Calculated properties

α-cristobalite SiO2(101) with 4.9 single silanols per nm², band of the torsion of OH bonded to Si (mixed with the bend of OH bonded to Si; the higher in wavenumber of 2 such; one mode per cell) at the reacting site after the step Hf-O-H* + SiH(NMe2)3 → Hf-O-SiH(NMe2)2* + HNMe2 (earlier: HfCl4 binds at O-H and loses Cl as HCl, then H2O replaces the grafted group's Cl with OH, releasing HCl (three times)), 1.6 nm² cell by rev-vdW-DF2 (remark: such values missed their lab check in r2SCAN+rVV10; the product may have lower forms) → harmonic wavenumber 904 cm-1
H-saturated Si(100)-2×1 (two H per dimer, one on each Si), band of the wag of CH2 bonded to C and N (mixed with the umbrella of CH3 bonded to C; 5 modes per cell) at the reacting site after the step Si-H* + Hf(NEt2)4 → Si-Hf(NEt2)3* + HNEt2, 1.2 nm² per periodic cell by rev-vdW-DF2 (remark: the product may have lower forms) → harmonic wavenumber (intensity-weighted mean) 1334 cm-1